First-principles data

O-vacancy defect near the interface between SiO₂ and GaN(1-100), 2.3 Å into the amorphous SiO2 from interface 1, at a site bonded to 2 Si by HISS (remark: one site in one model; shallow levels aren't counted) => lowest-energy charge state with the Fermi level at the GaN valence band edge 2 e, favored charge state under n-type-limit conditions, E_F = E_C of GaN 0.00 e
an N dangling bond (backed by two Si) near the interface of Si3N4 on GaN(1-100), 1.5 Å into the amorphous Si3N4 from interface 1 by r2SCAN meta-GGA (remark: one site in one model; shallow levels aren't counted) => lowest-energy charge state with the Fermi level at the GaN valence band edge 1 e, favored charge state under n-type-limit conditions, E_F = E_C of GaN -1 e
S on N's site with added H near the interface of Al2O3 on GaN(0001), 4.1 Å into the GaN from interface 1, the Ga face, (0001), of GaN against Al2O3 by TASK (remark: one site in one model; shallow levels aren't counted; its depth differs with its charge) => lowest-energy charge state with the Fermi level at the GaN valence band edge 2 e, favored charge state under n-type-limit conditions, E_F = E_C of GaN 0.00 e
a Ga vacancy near the interface of pseudomorphic Al0.5Ga0.5N on GaN(0001), 4.2 Å into the GaN from interface 2, the N face, (000-1), of GaN against Al0.5Ga0.5N, at a site bonded to 4 N by r2SCAN meta-GGA (remark: one site in one model; shallow levels aren't counted; the defect moves or rebonds away from this site) => lowest-energy charge state with the Fermi level at the GaN valence band edge 3 e, favored charge state under n-type-limit conditions, E_F = E_C of GaN -3 e
O-vacancy defect near the interface between Al₂SiO₅ and GaN(0001), 1.1 Å into the amorphous Al2SiO5 from interface 2, the N face, (000-1), of GaN against Al2SiO5 by r2SCAN meta-GGA (remark: one site in one model; shallow levels aren't counted; a lower structure may be missing) => lowest-energy charge state with the Fermi level at the GaN valence band edge 2 e, favored charge state under n-type-limit conditions, E_F = E_C of GaN 0.00 e